Computed values

Compound & Symmetry & System & Theory & Remark & Result & measured \\
\hline
TaAu2 & I4/mmm, tetragonal & - & DFT-r2SCAN & - & shear elastic modulus 55 GPa; E-modulus 150 GPa & - \\
Sr7LaIr4Nb4O24 & P1, triclinic & - & DFT-r2SCAN & - & ρ 7.44 g/cc; formation energy ΔEcp relative to the most competing phases 61 meV per atom; cohesion energy 6.09 eV/atom; density of states at the Fermi level 0.17 per eV per atom & - \\
AlMo3Si2ON8H3 & P3m1, trigonal & - & r²SCAN+D4 & - & magnetic moment 0.0 μB/atom & - \\
Ho2W3O12 & R-3c & interstitial Cu & r²SCAN, against HSE06's band edges & 4f levels left out & donor CTL below the CB minimum 1.04 eV; acceptor charge transition level referenced to the VBM 5.27 eV; ionisation energy of the defect's deepest level with respect to the closer band edge 1.42 eV & - \\
Y2AgGaO5(10-10) slab & P31m, trigonal & - & DFT-r2SCAN & - & ionization potential (IP) 4.8 eV & - \\
Ni3Ru2Al6 & Immm, orthorhombic & - & DFT (LDA) & - & shear elastic modulus 104 GPa; E-modulus 261 GPa & - \\
InGa(PO4)2 & C2/m, monoclinic & - & DFT-r2SCAN & - & ρ 4.64 g/cc; cohesion energy 5.17 eV/atom & - \\
CoVO4 & Cmcm, orthorhombic & element: O, u: Co 1.0 & r²SCAN+U with 1 eV on Co & - & surface oxygen vacancy formation energy 0.76 eV & - \\
CaHf2B6 & P6/mmm, hexagonal & - & DFT-r2SCAN & - & formation energy -0.8 eV/atom & - \\
La2ThHfO7 & Cmcm, orthorhombic & - & r²SCAN+rVV10 & - & electron effective mass for density of states calculations 0.92 m₀; DOS effective mass md* for holes 5.67 m₀; closest approach in energy of the next band to the lowest conduction band in the vicinity of the CBM 0.24 eV; minimum directional electron effective mass 0.65 m₀; m*e along the heaviest axis 1.93 m₀; splitting between the spin-up and spin-down conduction band minima 0.00 eV & - \\
Li2CuAl & F-43m & - & DFT-r2SCAN & - & magnetic moment 0.0 μB/atom & - \\
CoNi9 & Cmc2_1, orthorhombic & - & DFT-r2SCAN & - & magnetic moment 0.9 μB/atom & Co0.1Ni0.9 (alloy, fcc, Fm-3m): saturation moment per atom 0.712 μB (298 K) \\
Ca5Si3 & I4/mcm & (112) surface & DFT-r2SCAN & - & surface energy σ 0.8 J m-2 & - \\
Li2Ga2GeS6 & Fdd2, orthorhombic & - & DFT-HSE06 & - & magnetic moment 0.0 μB/atom & - \\
MnIn23As7TeSe24 & Cm, monoclinic & - & DFT-HSE06 & - & theoretical VBM–CBM gap 1.0 eV & - \\
BeSi4O9 & Aem2 & - & DFT-r2SCAN & - & ρ 2.52 g/cc; formation energy ΔEcp relative to the most competing phases 44 meV per atom; cohesion energy 6.41 eV/atom & - \\
CoSb2(001) slab & P2_12_12, orthorhombic & spin-paired calculation & DFT-r2SCAN & - & surface energy σ 1.2 J m-2 & - \\
RbVN2 & C2/c, monoclinic & - & r²SCAN+rVV10 & - & shear elastic modulus 15 GPa; E-modulus 41 GPa & - \\
CeThO4(101) slab & P4/mmm, tetragonal & - & DFT-PBEsol & - & surface energy σ 0.9 J m-2 & - \\
CuPt-ordered GaAs0.5P0.5 & - & - & the study of doping limits (r²SCAN, against HSE06's band edges) & - & n-type doping limit below the conduction band minimum 0.00 eV; p-type doping limit above the VBM -0.78 eV & - \\
Sr23CuW7ReO48 & P1 & - & r²SCANh & - & magnetic moment 0.0 μB/atom & - \\
Pt3Si & C2/m, monoclinic & - & DFT-r2SCAN & - & compression modulus 219 GPa & - \\
Y26Ni5Co9Si13I25 & R3, rhombohedral & - & DFT-r2SCAN & - & formation energy -1.1 eV/atom & - \\
Ba8Pd8O23 & P-1, triclinic & - & DFT-r2SCAN & - & compression modulus 72 GPa & - \\
Rb3Y6Ni4Bi5Se2 & R3m, rhombohedral & - & DFT-r2SCAN & - & average volume per atom 31 Å3/atom & - \\
BeIn2S4 & I-4 & - & DFT-HSE06 & - & magnetic moment 0.0 μB/atom & - \\
CsBe6Si9P15 & Cm, monoclinic & - & DFT-HSE06 & - & theoretical VBM–CBM gap 0.8 eV & - \\
LiMg3Ir2GaGe & P-3m1, trigonal & - & r²SCAN+rVV10 & - & magnetic moment 0.0 μB/atom & - \\
cristobalite-type BAsO4 & I-4, tetragonal & - & DD-r²SCANH with spin-orbit coupling & - & bandgap difference (lowest direct − fundamental, DD-r2SCANH) 0.41 eV & - \\
BaGeAs2O6(100) slab & Pa-3, cubic & - & DFT-r2SCAN & perhaps lowered by a distortion & surface energy σ 0.5 J m-2 & - \\
K2TiCl4 & C2/c, monoclinic & neutral Ti vacancy (VTi), under titanium-rich conditions & r²SCAN+U & - & formation energy 1.0 eV & - \\
YCo3Ge2 & P6/mmm, hexagonal & - & DFT-r2SCAN & - & compression modulus 166 GPa & - \\